DFT results

crystal & case & functional & remark & result \\
\hline
P42/mnm phase of SnO$_2$ containing 1.1×10²¹ tellurium atoms per cm³ in place of 4.17% of its tin atoms & periodic array of neutral dopants, at the undoped r2SCAN lattice, no spin-orbit coupling & HSE06 on r2SCAN geometries & not checked against measurements & computed mean energy of the impurity band in the gap (above the valence band edge) 1.84 eV; computed bottom of the impurity band in the gap (above the valence band edge) 1.51 eV; computed top of the impurity band in the gap (above the valence band edge) 1.94 eV; filling of the impurity band in the gap 100 %; share on Te of the impurity band in the gap 27 %; share on Te's neighbors of the impurity band in the gap 51 % \\
Al-site-doped AlSb (F-43m) with 2.7×10²⁰ Sn atoms per cm³ (1.56% of that sublattice) & periodic array of neutral dopants, at the undoped r2SCAN+rVV10 lattice, no spin-orbit coupling & r²SCAN & not checked against measurements & computed mean energy of the impurity band in the gap (above the valence band edge) 1.39 eV; computed bottom of the impurity band in the gap (above the valence band edge) 1.12 eV; computed top of the impurity band in the gap (above the valence band edge) 1.47 eV; filling of the impurity band in the gap 49 %; share on Sn of the impurity band in the gap 20 %; share on Sn's neighbors of the impurity band in the gap 44 % \\
Sb-site-doped GaSb (F-43m) with 5.5×10²⁰ O atoms per cm³ (3.12% of that sublattice) & periodic array of neutral dopants, at the undoped r2SCAN+rVV10 lattice, site symmetry 3m, no spin-orbit coupling & r²SCAN & not checked against measurements; another form is close in energy, and other methods may prefer it; its carriers are neither clearly free nor bound & computed mean energy of the impurity band in the gap (above the valence band edge) 0.46 eV; computed bottom of the impurity band in the gap (above the valence band edge) 0.00 eV; computed top of the impurity band in the gap (above the valence band edge) 0.68 eV; filling of the impurity band in the gap 50 %; share on O of the impurity band in the gap 5 %; share on O's neighbors of the impurity band in the gap 26 % \\
2H-WS2 (P63/mmc) with Si on 2.08% of the S sites (7.7×10²⁰ cm⁻³) & bulk layered crystal, periodic array of neutral dopants, at the undoped r2SCAN+rVV10 lattice, no spin-orbit coupling & HSE06 on r2SCAN+rVV10 geometries & not checked against measurements; the valence band edge is ill-defined & computed mean energy of the impurity band in the gap (above the valence band edge) 0.42 eV; computed bottom of the impurity band in the gap (above the valence band edge) 0.37 eV; computed top of the impurity band in the gap (above the valence band edge) 0.60 eV; filling of the impurity band in the gap 0.0 %; share on Si of the impurity band in the gap 25 %; share on Si's neighbors of the impurity band in the gap 23 % \\
Ia-3 phase of In$_2$O$_3$ in which sulfur substitutes for 4.17% of the oxygen atoms (1.9×10²¹ dopants per cm³) & periodic array of neutral dopants, at the undoped r2SCAN lattice, no spin-orbit coupling & r²SCAN & not checked against measurements & computed mean energy of the impurity band in the gap (above the valence band edge) 0.27 eV; computed bottom of the impurity band in the gap (above the valence band edge) 0.12 eV; computed top of the impurity band in the gap (above the valence band edge) 0.44 eV; filling of the impurity band in the gap 100 %; share on S of the impurity band in the gap 23 %; share on S's neighbors of the impurity band in the gap 8 % \\
orthorhombic Pmc2₁ MgZnO$_2$ with Zr at 2.6×10²¹ cm⁻³ on 12.5% of Zn sites & ordered alloy, periodic array of neutral dopants, at the undoped r2SCAN lattice, no spin-orbit coupling & TASK on r2SCAN geometries & not checked against measurements; the host is distorted throughout the cell; the valence band edge is ill-defined & computed mean energy of the impurity band in the gap (above the valence band edge) 1.98 eV; computed bottom of the impurity band in the gap (above the valence band edge) 1.57 eV; computed top of the impurity band in the gap (above the valence band edge) 2.17 eV; filling of the impurity band in the gap 100 %; share on Zr of the impurity band in the gap 2 %; share on Zr's neighbors of the impurity band in the gap 2 % \\
β-Ga$_2$O$_3$:Bi (C2/m) with [Bi] = 3.2×10²¹ cm⁻³ (8.33% of the Ga sites) & periodic array of neutral dopants, site beside 6 O, at the undoped r2SCAN lattice, no spin-orbit coupling & TASK on r2SCAN geometries & not checked against measurements & computed mean energy of the impurity band in the gap (above the valence band edge) 1.42 eV; computed bottom of the impurity band in the gap (above the valence band edge) 1.04 eV; computed top of the impurity band in the gap (above the valence band edge) 1.56 eV; filling of the impurity band in the gap 100 %; share on Bi of the impurity band in the gap 27 %; share on Bi's neighbors of the impurity band in the gap 61 % \\